Relaxed structures from a DFT study of these cases:
- an As dangling bond (backed by two Ga and one As) with O in place of the As near the interface of Al2O3 on As-terminated GaAs(001)
- an As dangling bond (backed by two Ga and one As) near the interface of Al2O3 on As-terminated GaAs(001)

They can include metastable forms and reference structures, such as a clean host or a free molecule. Learned potentials proposed many of the starting structures, and made any amorphous part.

A periodic cell (Al56As55Ga48H3O79, charge +1, net moment 1 μB), relaxed in r2SCAN:
241
Lattice="11.3358 0 0 0 11.3358 0 -0.0883 -0.3394 31.3893" pbc="T T T"
As 9.645 3.453 0.047
As 3.592 3.549 0.236
As 1.167 6.548 0.305
As 0.844 0.363 0.378
As 7.524 7.249 0.354
H 0.086 5.478 0.456
As 10.327 9.962 0.517
As 4.122 9.303 0.961
Ga 8.552 5.217 1.389
Ga 11.147 2.459 1.62
Ga 2.645 5.223 1.766
Ga 5.203 2.843 1.856
Ga 5.8 7.823 1.934
Ga 0.001 7.97 1.882
Ga 2.53 10.867 1.985
Ga 8.759 10.743 2.217
As 7.049 3.916 3.032
As 4.115 1.038 3.147
As 9.768 6.6 3.141
As 1.26 3.775 3.178
As 4.16 6.55 3.231
As 9.915 1.136 3.337
As 6.983 9.527 3.283
As 1.269 9.403 3.404
Ga 2.699 2.43 4.632
Ga 8.341 2.495 4.628
Ga 5.603 5.186 4.634
Ga 11.213 5.228 4.596
Ga 5.551 11 4.647
Ga 2.797 8.004 4.701
Ga 8.441 8.034 4.651
Ga 11.232 10.914 4.763
As 1.323 6.604 6.048
As 6.981 6.655 6.05
As 4.174 9.52 6.042
As 1.348 1.006 6.095
As 6.984 1.042 6.053
As 4.158 3.808 6.05
As 9.796 3.863 6.053
As 9.804 9.475 6.094
Ga 5.568 2.433 7.493
Ga 11.229 2.431 7.473
Ga 2.751 5.233 7.491
Ga 8.41 5.272 7.495
Ga 5.589 8.107 7.471
Ga 11.27 8.059 7.469
Ga 2.765 10.918 7.507
Ga 8.395 10.928 7.485
As 4.182 1.013 8.906
As 9.827 1.008 8.886
As 1.323 3.826 8.895
As 6.989 3.851 8.89
As 4.166 6.691 8.874
As 9.84 6.683 8.889
As 1.334 9.485 8.879
As 6.997 9.514 8.9
Ga 2.759 2.428 10.324
Ga 8.415 2.44 10.31
Ga 5.597 5.298 10.303
Ga 11.246 5.259 10.308
Ga 2.754 8.095 10.321
Ga 8.433 8.1 10.315
Ga 11.248 10.899 10.296
Ga 5.611 10.958 10.329
As 1.34 0.975 11.686
As 4.184 3.894 11.703
As 9.789 3.892 11.719
As 1.338 6.656 11.719
As 7.031 6.684 11.738
As 4.18 9.544 11.7
As 9.824 9.511 11.739
As 7.043 1.023 11.752
Ga 11.21 2.404 13.017
Ga 5.649 2.527 13.107
Ga 11.223 8.041 13.121
Ga 5.637 8.169 13.091
Ga 2.764 5.27 13.17
Ga 8.453 10.941 13.218
Ga 2.788 10.953 13.153
Ga 8.405 5.285 13.251
As 1.32 3.728 14.431
As 4.223 1.147 14.477
As 9.914 1.054 14.544
As 4.247 6.77 14.51
As 1.341 9.447 14.472
As 6.999 9.503 14.612
As 6.995 3.85 14.688
As 9.869 6.685 14.666
Ga 11.199 4.999 15.907
Ga 2.796 8.142 15.938
Ga 0.077 10.941 15.905
Ga 5.629 11.099 15.902
Ga 2.766 2.459 15.982
Ga 5.455 5.276 16.032
Ga 8.505 2.402 16.084
Ga 8.508 8.191 16.118
As 1.889 6.024 17.022
As 9.54 10.119 17.136
As 3.676 10.173 17.155
As 1.821 0.585 17.389
As 3.669 4.3 17.438
As 7.016 0.994 17.537
As 10.097 3.562 17.504
As 7.026 6.671 17.493
H 5.918 2.081 17.712
H 1.394 6.241 18.442
Al 8.699 5.221 18.575
Al 10.056 9.859 19.4
Al 4.26 10.282 19.495
O 9.753 6.135 19.655
Al 6.417 7.415 19.711
O 10.929 8.35 19.943
O 5.098 8.76 20.012
O 5.319 0.312 20.085
O 8.197 4.372 20.148
O 8.434 10.164 20.117
O 2.743 2.011 20.239
O 2.267 7.527 20.21
O 2.597 10.339 20.175
Al 7.283 0.153 20.267
Al 1.497 0.594 20.39
O 5.496 3.274 20.405
O 5.15 6.282 20.437
Al 1.217 9.099 20.38
O 0.079 10.676 20.398
O 8.269 1.631 20.545
Al 4.458 1.823 20.555
O 0.278 1.987 20.59
O 0.376 4.659 20.596
Al 1.57 5.943 20.742
Al 3.969 7.58 20.694
Al 7.259 3.097 20.801
O 2.863 4.711 20.78
O 7.773 7.773 20.77
Al 1.555 3.295 20.907
Al 9.909 4.783 20.895
Al 9.617 7.444 20.888
Al 4.612 4.724 21.114
Al 10.001 1.689 21.265
Al 7.902 9.27 21.838
O 9.719 3.3 22.049
O 9.766 6.086 22.141
O 9.634 8.928 22.134
O 7.224 10.95 22.104
O 1.091 9.084 22.159
O 1.797 0.644 22.266
O 4.417 1.739 22.329
O 3.798 7.748 22.43
Al 10.959 10.152 22.367
O 10.167 0.435 22.485
O 1.36 6.401 22.471
O 7.032 2.953 22.58
O 4.867 4.568 22.835
O 1.515 3.472 22.857
Al 3.431 0.422 23.003
Al 2.103 7.943 23.002
O 4.169 10.274 22.961
O 6.717 8.551 23.152
Al 4.974 8.839 23.252
Al 5.47 2.647 23.428
Al 8.594 3.102 23.4
Al 1.375 1.832 23.54
Al 7.537 0.263 23.73
Al 1.355 5.089 23.654
Al 9.572 5.976 23.861
O 8.663 1.588 24.216
O 11.232 10.365 24.178
O 6.035 0.983 24.338
O 8.539 4.55 24.36
Al 10.073 0.448 24.503
O 2.77 1.173 24.481
O 8.796 7.424 24.451
O 8.685 10.454 24.547
O -0.004 1.841 24.584
Al 4.638 5.104 24.566
O 11.142 5.399 24.603
O 2.789 5.645 24.564
O 2.095 8.511 24.663
Al 6.775 7.706 24.804
O 5.002 3.374 24.938
O 4.964 8.276 24.929
O 6.328 5.973 25.014
Al 9.159 8.93 25.32
Al 0.818 9.556 25.381
Al 7.55 4.939 25.826
Al 3.526 9.049 25.793
O 4.295 10.643 25.949
Al 5.651 0.423 25.976
Al 2.895 0.587 26.165
Al 2.759 6.093 26.345
O 7.611 8.557 26.254
O 10.769 8.791 26.285
Al 0.025 2.033 26.352
Al 10.871 5.149 26.409
O 1.95 10.387 26.38
O 10.345 0.573 26.505
O 4.171 5.09 26.474
O 9.059 5.658 26.61
Al 4.772 3.444 26.709
O 4.5 1.577 26.819
O 1.741 1.903 26.819
O 7.065 0.157 26.873
O 1.155 5.684 26.947
O 10.686 3.516 26.958
O 6.6 3.891 26.96
O 3.203 7.731 26.959
Al 7.753 8.435 27.976
Al 11.164 8.74 28.096
Al 10.379 0.381 28.271
O 3.813 3.202 28.421
Al 8.902 5.688 28.388
O 7.497 6.775 28.514
Al 6.998 0.248 28.582
Al 1.753 2.399 28.561
O 9.445 8.675 28.608
Al 4.492 1.451 28.721
Al 6.864 3.624 28.728
O 1.087 7.682 28.696
O 0.241 10.398 28.666
O 11.245 1.828 28.765
O 10.597 5.552 28.755
Al 3.033 7.773 28.759
O 5.221 -0.167 28.893
O 8.54 4.053 28.875
Al 1.091 5.797 28.87
O 6.298 1.985 29.006
O 8.832 0.089 29.108
O 2.708 0.944 29.079
Al 10.598 3.595 29.078
O 1.128 3.951 29.141
O 2.951 5.962 29.08
O 7.135 9.58 29.205
O 4.928 7.843 29.253
O 3.05 9.498 29.347
O 5.699 4.899 29.392
Al 1.825 10.775 29.532
Al 3.938 4.549 29.611
Al 6.15 6.603 29.728
Al 4.924 9.622 29.661
Al 8.819 9.804 29.914
O 5.072 9.98 31.349

A periodic cell (Al56As55Ga48H3O79), relaxed in r2SCAN:
241
Lattice="11.3358 0 0 0 11.3358 0 -0.0883 -0.3394 31.3893" pbc="T T T"
As 9.644 3.491 0.026
As 3.641 3.513 0.258
As 1.12 6.534 0.257
As 7.55 7.303 0.333
As 0.872 0.379 0.389
H 0.031 5.488 0.461
As 10.241 10.024 0.585
As 5.112 10.184 0.738
O 6.598 11.276 0.834
Ga 8.614 5.297 1.375
Ga 11.102 2.465 1.623
Ga 2.647 5.244 1.711
Ga 0.034 8.088 1.799
Ga 2.868 11.008 1.827
Ga 5.316 2.839 1.859
Ga 5.852 8.116 1.884
Ga 8.185 10.915 1.907
As 7.108 4.01 3.008
As 1.269 3.8 3.147
As 4.183 6.708 3.055
As 9.858 6.681 3.118
As 9.733 1.083 3.158
As 4.189 1.159 3.249
As 1.464 9.513 3.205
As 7.067 9.475 3.478
Ga 5.622 5.332 4.509
Ga 11.251 10.973 4.525
Ga 8.402 2.548 4.568
Ga 11.261 5.279 4.562
Ga 2.829 8.077 4.612
Ga 2.716 2.525 4.65
Ga 8.552 8.035 4.707
Ga 5.6 11.017 4.682
As 1.323 1.036 6.004
As 7.036 1.114 6.032
As 4.208 3.934 5.993
As 9.834 3.912 6.02
As 1.377 6.674 5.999
As 7.017 6.683 6.04
As 9.931 9.547 6.033
As 4.178 9.557 6.038
Ga 5.6 2.511 7.435
Ga 11.26 2.469 7.423
Ga -0.003 8.12 7.433
Ga 5.623 8.155 7.441
Ga 2.75 10.97 7.45
Ga 8.472 10.985 7.419
Ga 2.796 5.312 7.454
Ga 8.43 5.291 7.472
As 4.195 1.074 8.838
As 1.359 3.878 8.846
As 9.875 6.732 8.84
As 7.052 9.572 8.846
As 9.868 1.057 8.867
As 7.016 3.887 8.885
As 4.205 6.747 8.867
As 1.369 9.534 8.875
Ga 2.785 2.477 10.28
Ga 8.443 2.472 10.291
Ga 5.626 5.341 10.286
Ga 11.273 5.302 10.262
Ga 2.792 8.146 10.308
Ga 8.466 8.144 10.271
Ga 11.275 10.943 10.277
Ga 5.639 11.012 10.26
As 1.37 1.023 11.663
As 7.062 1.056 11.729
As 4.207 3.931 11.683
As 9.822 3.934 11.695
As 1.363 6.695 11.695
As 7.066 6.731 11.715
As 9.847 9.549 11.72
As 4.223 9.6 11.674
Ga 11.233 2.44 12.999
Ga 5.67 2.559 13.087
Ga 2.783 5.304 13.147
Ga 11.244 8.076 13.099
Ga 5.668 8.212 13.067
Ga 2.817 10.998 13.126
Ga 8.432 5.322 13.226
Ga 8.469 10.97 13.198
As 1.339 3.762 14.422
As 1.365 9.486 14.448
As 9.932 1.083 14.529
As 4.245 1.182 14.47
As 4.273 6.806 14.486
As 7.019 9.535 14.61
As 7.018 3.883 14.67
As 9.889 6.721 14.655
Ga 11.213 5.031 15.897
Ga 2.816 8.174 15.91
Ga 0.098 10.971 15.894
Ga 5.645 11.131 15.9
Ga 2.782 2.49 15.976
Ga 5.473 5.306 16.015
Ga 8.519 2.428 16.072
Ga 8.524 8.219 16.118
As 1.904 6.062 17.003
As 9.573 10.135 17.146
As 3.69 10.196 17.153
As 1.839 0.611 17.388
As 3.684 4.337 17.428
As 7.028 1.021 17.539
As 10.114 3.585 17.495
As 7.043 6.681 17.503
H 5.931 2.107 17.713
H 1.424 6.296 18.422
Al 8.701 5.211 18.593
Al 10.045 9.845 19.417
Al 4.245 10.265 19.501
O 9.744 6.115 19.692
Al 6.403 7.397 19.725
O 10.909 8.334 19.965
O 5.075 8.737 20.02
O 5.313 0.291 20.099
O 8.416 10.14 20.127
O 8.191 4.344 20.16
O 2.244 7.498 20.238
O 2.581 10.318 20.186
Al 7.273 0.132 20.29
O 2.733 1.989 20.275
Al 1.484 0.574 20.425
O 5.484 3.251 20.429
Al 1.198 9.079 20.402
O 0.068 10.659 20.42
O 5.137 6.261 20.458
O 8.261 1.607 20.567
Al 4.449 1.797 20.584
O 0.266 1.967 20.617
O 0.364 4.636 20.629
Al 3.951 7.558 20.711
Al 7.251 3.074 20.822
O 2.852 4.687 20.815
Al 1.557 5.916 20.79
O 7.755 7.751 20.793
Al 1.541 3.272 20.949
Al 9.895 4.763 20.929
Al 9.603 7.425 20.921
Al 4.602 4.703 21.142
Al 9.991 1.665 21.293
Al 7.882 9.245 21.863
O 9.703 3.275 22.074
O 7.213 10.928 22.124
O 9.75 6.063 22.178
O 9.615 8.909 22.156
O 1.074 9.061 22.18
O 1.78 0.626 22.299
O 4.41 1.704 22.356
O 3.777 7.725 22.447
Al 10.942 10.129 22.399
O 10.153 0.411 22.509
O 1.34 6.374 22.513
O 7.019 2.913 22.601
O 1.492 3.449 22.899
O 4.86 4.538 22.86
Al 3.414 0.398 23.035
Al 2.084 7.919 23.029
O 4.152 10.25 22.97
O 6.693 8.528 23.168
Al 4.952 8.814 23.274
Al 8.58 3.071 23.427
Al 5.459 2.613 23.457
Al 1.356 1.806 23.589
Al 1.328 5.068 23.71
Al 7.525 0.234 23.756
Al 9.552 5.946 23.905
O 8.649 1.558 24.243
O 11.216 10.338 24.205
O 6.028 0.947 24.381
O 8.507 4.521 24.374
O 2.759 1.142 24.513
O 8.767 7.404 24.463
Al 10.057 0.418 24.554
O -0.022 1.806 24.632
Al 4.619 5.069 24.595
O 2.779 5.62 24.593
O 8.666 10.425 24.572
O 11.118 5.384 24.655
O 2.075 8.487 24.686
Al 6.755 7.675 24.823
O 4.941 8.248 24.946
O 4.968 3.332 24.96
O 6.302 5.942 25.027
Al 9.133 8.898 25.349
Al 0.796 9.526 25.414
Al 7.518 4.904 25.846
Al 3.505 9.02 25.819
Al 5.638 0.384 26.022
O 4.278 10.609 25.977
Al 2.879 0.56 26.204
O 7.579 8.535 26.265
O 10.744 8.755 26.304
Al -0.007 1.993 26.416
Al 2.757 6.057 26.384
O 1.936 10.356 26.403
O 10.308 0.523 26.526
O 4.169 5.056 26.496
Al 10.846 5.143 26.49
O 9.01 5.641 26.607
Al 4.75 3.402 26.739
O 1.725 1.882 26.833
O 4.484 1.534 26.86
O 7.016 0.089 26.96
O 10.638 3.488 26.971
O 6.576 3.845 26.974
O 1.162 5.636 26.968
O 3.194 7.703 26.984
Al 7.713 8.423 27.991
Al 11.127 8.701 28.128
Al 10.336 0.323 28.302
O 3.782 3.172 28.44
Al 8.858 5.684 28.386
O 7.441 6.754 28.495
Al 1.739 2.371 28.578
O 9.405 8.635 28.617
Al 6.963 0.189 28.678
O 11.214 1.789 28.727
O 10.576 5.546 28.658
O 1.069 7.649 28.696
O 0.218 10.357 28.672
Al 4.466 1.422 28.779
Al 6.844 3.59 28.75
Al 2.999 7.736 28.782
O 8.513 4.047 28.871
Al 1.073 5.764 28.906
O 5.177 -0.199 29.032
O 6.27 1.955 29.031
O 2.679 0.904 29.082
Al 10.56 3.559 29.061
O 1.085 3.914 29.145
O 2.936 5.921 29.087
O 8.802 0.032 29.152
O 7.092 9.54 29.236
O 4.879 7.794 29.292
O 5.688 4.872 29.41
O 3.005 9.448 29.425
Al 3.929 4.516 29.637
Al 1.781 10.748 29.574
Al 4.86 9.559 29.743
Al 6.137 6.579 29.752
Al 8.781 9.735 29.979

A periodic cell (Al56As55Ga48H3O79, charge +2), relaxed in r2SCAN:
241
Lattice="11.3358 0 0 0 11.3358 0 -0.0883 -0.3394 31.3893" pbc="T T T"
As 10.224 4.085 0.182
As 3.537 3.662 0.287
As 7.44 7.344 0.347
As 0.872 0.392 0.393
H 11.302 5.13 0.414
As 2.103 7.463 0.437
As 10.353 10.003 0.543
As 3.874 9.157 1.169
Ga 8.528 5.455 1.533
Ga 0.006 2.512 1.706
Ga 2.846 5.486 1.8
Ga 5.196 2.945 1.86
Ga 0.251 8.159 1.923
Ga 5.808 7.934 2.033
Ga 2.525 10.973 2.105
Ga 8.812 10.808 2.241
As 7.086 3.993 3.032
As 9.938 6.762 3.12
As 4.166 1.132 3.172
As 1.389 3.973 3.171
As 9.951 1.247 3.324
As 7.036 9.626 3.317
As 4.297 6.628 3.418
As 1.288 9.573 3.588
Ga 2.788 2.579 4.648
Ga 11.282 5.325 4.625
Ga 8.398 2.598 4.651
Ga 8.553 8.165 4.658
Ga 5.608 11.101 4.687
Ga 5.733 5.255 4.751
Ga 2.857 8.116 4.793
Ga 11.248 11.089 4.867
As 7.043 1.142 6.077
As 1.418 1.168 6.123
As 4.241 3.892 6.111
As 9.855 3.964 6.067
As 1.374 6.695 6.092
As 7.116 6.764 6.081
As 4.247 9.628 6.094
As 9.847 9.597 6.151
Ga 5.63 2.506 7.546
Ga 11.284 2.544 7.515
Ga 2.809 5.321 7.531
Ga 8.491 5.362 7.542
Ga -0.017 8.156 7.506
Ga 5.667 8.194 7.497
Ga 2.815 11.031 7.533
Ga 8.429 11.025 7.538
As 4.234 1.093 8.943
As 9.88 1.101 8.909
As 1.377 3.921 8.933
As 7.051 3.937 8.915
As 4.232 6.778 8.89
As 9.904 6.77 8.927
As 1.389 9.58 8.893
As 7.043 9.598 8.94
Ga 8.461 2.516 10.339
Ga 11.296 5.339 10.347
Ga 5.643 5.37 10.326
Ga 2.803 8.175 10.334
Ga 8.474 8.17 10.345
Ga 11.29 10.974 10.316
Ga 2.8 2.502 10.354
Ga 5.646 11.025 10.367
As 1.379 1.041 11.702
As 4.227 3.963 11.718
As 9.833 3.963 11.741
As 1.39 6.732 11.736
As 4.215 9.61 11.725
As 7.085 1.09 11.769
As 7.071 6.748 11.758
As 9.867 9.578 11.752
Ga 11.241 2.458 13.032
Ga 5.68 2.581 13.121
Ga 11.254 8.098 13.131
Ga 5.662 8.22 13.106
Ga 2.798 5.326 13.183
Ga 2.813 11.01 13.173
Ga 8.483 10.991 13.229
Ga 8.434 5.338 13.271
As 1.355 3.775 14.436
As 9.943 1.097 14.547
As 4.249 1.199 14.487
As 4.274 6.816 14.52
As 1.365 9.494 14.478
As 7.026 9.548 14.614
As 7.022 3.893 14.697
As 9.902 6.734 14.674
Ga 11.22 5.032 15.905
Ga 2.813 8.178 15.939
Ga 0.096 10.979 15.909
Ga 5.65 11.137 15.899
Ga 2.787 2.498 15.997
Ga 5.472 5.31 16.032
Ga 8.522 2.426 16.084
Ga 8.527 8.228 16.119
As 1.902 6.057 17.019
As 3.693 10.2 17.138
As 9.55 10.161 17.128
As 1.839 0.609 17.392
As 3.688 4.341 17.444
As 7.026 1.021 17.537
As 10.128 3.571 17.489
As 7.04 6.686 17.476
H 5.926 2.104 17.714
H 1.389 6.26 18.434
Al 8.687 5.196 18.541
Al 10.038 9.828 19.382
Al 4.244 10.237 19.477
O 9.734 6.1 19.63
Al 6.395 7.376 19.696
O 10.905 8.315 19.921
O 5.072 8.713 19.999
O 5.309 0.261 20.069
O 8.178 4.322 20.106
O 8.41 10.11 20.098
Al 7.266 0.104 20.247
O 2.727 1.969 20.23
O 2.246 7.488 20.197
O 2.578 10.296 20.152
Al 1.48 0.551 20.363
O 5.473 3.22 20.38
O 5.133 6.233 20.421
Al 1.197 9.058 20.359
O 0.058 10.636 20.389
O 8.257 1.578 20.528
Al 4.441 1.767 20.536
O 0.259 1.94 20.567
O 0.351 4.612 20.571
Al 1.542 5.9 20.707
Al 3.948 7.528 20.678
Al 7.241 3.045 20.761
O 2.836 4.669 20.763
O 7.744 7.725 20.765
Al 1.532 3.25 20.879
Al 9.884 4.736 20.856
Al 9.591 7.405 20.86
Al 4.588 4.67 21.081
Al 9.984 1.64 21.24
Al 7.874 9.217 21.826
O 9.696 3.252 22.023
O 9.723 6.037 22.101
O 9.608 8.879 22.121
O 1.07 9.041 22.137
O 7.195 10.895 22.086
O 1.77 0.588 22.246
O 4.398 1.664 22.311
Al 10.937 10.102 22.337
O 1.32 6.356 22.438
O 3.773 7.686 22.416
O 10.144 0.388 22.469
O 7.006 2.881 22.544
O 1.482 3.412 22.83
O 4.84 4.485 22.805
Al 3.398 0.364 22.986
Al 2.074 7.89 22.972
O 4.117 10.206 22.989
O 6.685 8.5 23.153
Al 4.941 8.777 23.247
Al 5.446 2.589 23.393
Al 8.564 3.037 23.363
Al 1.342 1.774 23.513
Al 1.315 5.031 23.6
Al 7.499 0.204 23.711
Al 9.508 5.918 23.805
O 8.629 1.53 24.198
O 11.191 10.302 24.156
O 6.004 0.909 24.338
O 8.487 4.486 24.325
O 8.75 7.355 24.441
Al 10.035 0.384 24.459
O 2.736 1.12 24.467
Al 4.602 5.026 24.526
O 11.078 5.317 24.531
O 2.761 5.574 24.509
O 8.644 10.396 24.534
O -0.035 1.773 24.566
O 2.05 8.432 24.644
Al 6.733 7.642 24.798
O 5.001 3.306 24.917
O 4.924 8.209 24.926
O 6.275 5.907 24.994
Al 9.114 8.868 25.299
Al 0.773 9.483 25.351
Al 7.488 4.856 25.784
Al 3.478 8.975 25.78
Al 5.616 0.34 25.968
O 4.248 10.569 25.962
Al 2.852 0.507 26.14
Al -0.011 1.944 26.325
Al 10.789 5.059 26.304
Al 2.722 6.024 26.274
O 7.58 8.482 26.256
O 10.721 8.729 26.267
O 4.111 4.997 26.443
O 1.895 10.319 26.355
O 10.297 0.507 26.504
O 8.993 5.552 26.59
Al 4.737 3.364 26.682
O 4.469 1.503 26.817
O 1.695 1.818 26.816
O 1.09 5.591 26.82
O 7 0.053 26.906
O 10.64 3.439 26.928
O 3.133 7.646 26.935
O 6.564 3.82 26.955
Al 7.727 8.371 27.979
Al 11.115 8.676 28.07
Al 10.319 0.316 28.267
O 3.77 3.12 28.425
Al 8.847 5.596 28.365
Al 1.734 2.333 28.542
O 7.463 6.704 28.526
Al 6.943 0.114 28.616
O 0.997 7.553 28.644
O 9.417 8.603 28.62
Al 4.46 1.37 28.716
Al 6.826 3.538 28.712
O 10.552 5.477 28.702
Al 1.039 5.686 28.659
Al 2.927 7.67 28.741
O 0.183 10.333 28.67
O 11.174 1.771 28.776
Al 10.558 3.533 28.93
O 8.524 3.941 28.897
O 5.163 -0.254 28.973
O 6.261 1.901 29.022
O 2.856 5.846 28.993
O 8.793 0.03 29.148
O 2.668 0.888 29.092
O 1.076 3.89 29.063
O 4.828 7.752 29.239
O 2.922 9.422 29.237
O 7.122 9.515 29.213
O 5.67 4.835 29.382
Al 1.762 10.728 29.516
Al 3.898 4.494 29.575
Al 6.09 6.553 29.719
Al 4.721 9.524 29.658
Al 8.801 9.722 29.935
O 4.67 9.753 31.348

A periodic cell (Al56As55Ga48H3O79, net moment 2 μB), relaxed in r2SCAN:
241
Lattice="11.3358 0 0 0 11.3358 0 -0.0883 -0.3394 31.3893" pbc="T T T"
As 10.043 3.91 0.178
As 3.881 3.424 0.256
As 1.159 6.49 0.27
As 0.8 0.377 0.382
H 0.031 5.355 0.433
As 7.487 7.285 0.352
As 10.182 10.093 0.634
As 4.452 9.757 0.778
O 7.017 1.027 0.963
Ga 5.788 2.275 1.593
Ga 2.795 5.147 1.646
Ga 8.459 5.342 1.553
Ga 11.238 2.441 1.707
Ga 11.313 8.062 1.771
Ga 8.217 0.004 1.905
Ga 5.795 8.093 1.898
Ga 2.633 10.908 1.906
As 7.056 3.888 3.025
As 4.18 1.07 3.132
As 4.202 6.646 3.094
As 9.831 6.69 3.144
As 1.363 3.826 3.152
As 9.861 1.157 3.274
As 1.338 9.426 3.292
As 7.082 9.634 3.285
Ga 5.634 5.261 4.509
Ga 2.796 2.467 4.591
Ga 8.433 2.593 4.613
Ga 11.278 5.275 4.554
Ga 2.839 8.037 4.619
Ga 8.485 8.141 4.617
Ga 5.563 11 4.615
Ga 11.262 10.954 4.62
As 1.377 1.039 6.007
As 7.025 1.094 5.995
As 4.221 3.889 5.994
As 9.872 3.93 6.049
As 1.376 6.659 6.009
As 7.021 6.705 5.977
As 4.193 9.537 6.022
As 9.877 9.548 6.05
Ga 5.621 2.486 7.431
Ga 11.29 2.459 7.426
Ga 2.8 5.278 7.444
Ga 8.442 5.335 7.445
Ga -0.021 8.115 7.423
Ga 5.628 8.132 7.422
Ga 2.779 10.958 7.446
Ga 8.436 10.991 7.424
As 4.213 1.06 8.844
As 7.039 9.556 8.847
As 9.869 1.052 8.852
As 1.371 3.864 8.858
As 7.032 3.898 8.854
As 4.208 6.727 8.85
As 9.878 6.736 8.851
As 1.371 9.528 8.855
Ga 2.799 2.462 10.283
Ga 8.451 2.48 10.271
Ga 5.633 5.329 10.272
Ga 11.278 5.294 10.262
Ga 2.792 8.133 10.288
Ga 8.464 8.145 10.274
Ga 11.277 10.936 10.263
Ga 5.642 10.997 10.268
As 1.372 1.012 11.658
As 7.072 1.056 11.716
As 4.218 3.923 11.68
As 9.825 3.927 11.693
As 1.368 6.689 11.69
As 7.066 6.722 11.71
As 9.852 9.547 11.716
As 4.218 9.585 11.669
Ga 11.237 2.431 12.994
Ga 5.678 2.55 13.083
Ga 2.788 5.296 13.141
Ga 11.247 8.07 13.094
Ga 5.667 8.201 13.062
Ga 2.816 10.984 13.121
Ga 8.433 5.316 13.222
Ga 8.475 10.971 13.191
As 1.342 3.756 14.417
As 1.365 9.477 14.448
As 9.936 1.078 14.529
As 4.247 1.172 14.462
As 4.275 6.797 14.486
As 7.021 9.531 14.6
As 7.022 3.876 14.668
As 9.891 6.714 14.651
Ga 11.216 5.024 15.894
Ga 2.818 8.165 15.909
Ga 0.1 10.965 15.893
Ga 5.648 11.123 15.894
Ga 2.786 2.481 15.967
Ga 5.475 5.297 16.013
Ga 8.522 2.423 16.072
Ga 8.525 8.215 16.111
As 1.908 6.052 17.004
As 9.572 10.131 17.143
As 3.692 10.19 17.15
As 1.842 0.606 17.386
As 3.688 4.326 17.425
As 7.029 1.014 17.537
As 10.114 3.583 17.496
As 7.04 6.68 17.501
H 5.931 2.101 17.71
H 1.427 6.281 18.424
Al 8.699 5.21 18.589
Al 10.043 9.847 19.414
Al 4.244 10.263 19.498
O 9.741 6.117 19.689
Al 6.402 7.395 19.723
O 10.907 8.336 19.964
O 5.073 8.735 20.019
O 5.313 0.288 20.101
O 8.416 10.141 20.13
O 8.188 4.345 20.16
O 2.244 7.5 20.238
O 2.581 10.319 20.186
Al 7.271 0.132 20.291
O 2.734 1.99 20.281
Al 1.485 0.575 20.427
O 5.482 3.248 20.433
Al 1.197 9.08 20.4
O 0.066 10.661 20.421
O 5.137 6.258 20.461
O 8.258 1.607 20.567
Al 4.449 1.793 20.589
O 0.266 1.967 20.619
O 0.361 4.637 20.629
Al 3.951 7.555 20.711
Al 7.248 3.073 20.824
O 2.85 4.689 20.816
Al 1.554 5.918 20.787
O 7.752 7.752 20.794
Al 1.54 3.274 20.948
Al 9.892 4.764 20.925
Al 9.599 7.427 20.917
Al 4.6 4.7 21.145
Al 9.989 1.666 21.29
Al 7.879 9.244 21.867
O 9.7 3.276 22.071
O 7.209 10.928 22.129
O 9.745 6.065 22.173
O 9.613 8.908 22.158
O 1.072 9.063 22.177
O 1.782 0.626 22.303
O 4.416 1.693 22.363
O 3.777 7.722 22.447
Al 10.939 10.131 22.394
O 10.145 0.411 22.506
O 1.337 6.378 22.51
O 7.016 2.908 22.604
O 1.491 3.452 22.898
O 4.856 4.527 22.864
Al 3.413 0.393 23.043
Al 2.083 7.922 23.025
O 4.146 10.243 22.983
O 6.694 8.528 23.175
Al 4.952 8.81 23.277
Al 8.579 3.07 23.424
Al 5.459 2.605 23.465
Al 1.362 1.81 23.589
Al 1.323 5.071 23.705
Al 7.52 0.23 23.762
Al 9.544 5.952 23.897
O 8.645 1.558 24.244
O 11.216 10.346 24.198
O 6.03 0.937 24.407
O 8.507 4.523 24.369
Al 10.056 0.422 24.544
O 2.76 1.144 24.52
O 8.759 7.403 24.474
O -0.024 1.816 24.621
Al 4.614 5.059 24.597
O 2.775 5.613 24.591
O 8.663 10.425 24.582
O 11.111 5.395 24.651
O 2.074 8.492 24.681
Al 6.749 7.677 24.836
O 4.965 3.321 24.967
O 6.295 5.941 25.025
O 4.94 8.249 24.951
Al 9.123 8.898 25.362
Al 0.793 9.53 25.404
Al 7.512 4.903 25.836
Al 3.501 9.017 25.819
O 4.269 10.605 25.994
Al 5.635 0.373 26.052
Al 2.878 0.561 26.215
O 7.576 8.531 26.286
O 10.743 8.757 26.296
Al -0.005 2.002 26.401
Al 2.753 6.045 26.38
O 1.92 10.366 26.399
O 10.301 0.542 26.514
O 4.167 5.047 26.492
Al 10.838 5.167 26.482
O 8.992 5.632 26.618
Al 4.745 3.391 26.745
O 1.72 1.894 26.828
O 4.485 1.524 26.893
O 6.981 0.045 27.022
O 10.633 3.502 26.955
O 6.587 3.838 26.968
O 1.156 5.64 26.966
O 3.182 7.691 26.969
Al 7.707 8.452 28.021
Al 11.129 8.712 28.116
Al 10.322 0.349 28.287
O 3.742 3.179 28.429
Al 8.842 5.683 28.397
O 7.448 6.775 28.523
Al 1.777 2.407 28.566
O 10.566 5.548 28.642
O 9.415 8.656 28.617
Al 6.946 0.178 28.742
O 11.188 1.815 28.724
Al 6.847 3.594 28.74
O 1.055 7.648 28.694
O 0.193 10.377 28.66
Al 4.457 1.438 28.846
Al 2.988 7.737 28.761
O 8.535 4.024 28.908
Al 1.071 5.773 28.917
O 6.268 1.969 29.035
Al 10.565 3.575 28.955
O 2.657 0.913 29.08
O 1.071 3.926 29.126
O 2.938 5.922 29.096
O 5.168 -0.18 29.172
O 8.811 0.082 29.167
O 4.87 7.836 29.272
O 2.946 9.474 29.325
O 7.135 9.572 29.288
O 5.687 4.886 29.358
Al 1.745 10.772 29.555
Al 3.937 4.502 29.658
Al 6.106 6.593 29.745
Al 4.736 9.575 29.812
Al 8.832 9.777 29.971
